Simulation summary

DFT (LDA) predicts that cubic GeMnRhTi in F4̄3m, no. 216 (at the lattice parameters of TiMnRhSn) (remark: doubtful: the gap is so narrow that the bands may be crossed or inverted) has a computed smallest direct gap of 0.076 eV.
DFT (LDA) gives orthorhombic AuBr₃Rb₄ in Cmmm, no. 65 a computed smallest direct gap of 3.401 eV.